Simulation summary

Within DFT (PBE), Ga at the Al position (site 2 of 2) in D022 NbAl3 (on 1 of 27 sublattice sites) is found to have an average DOS within approximately ±0.4 eV of the Fermi level of 0.153 states/eV per atom.
Within PET-OMAD-S+D3(BJ) (machine-learned potential), the (100) surface of SrAgSeF in P4/nmm (4.2 Å film) is found to have a surface formation energy of 0.94 J m⁻².
Within SevenNet-0 (machine-learned potential), Hf2CN in P4/mmm is found to have a θD from elastic constants of 454.2 K.
Within PET-OMat-S (machine-learned potential), CuAgTl2Sn4P8 in C2 is found to have a compression modulus of 57 GPa.